Cu₃BiSe₄ in P4̄3m, cubic, at the lattice parameters of Cu₃BiS₄
functional: HSE06 hybrid DFT
average DOS within approximately ±0.2 eV of the Fermi level: 0.187 states/eV per atom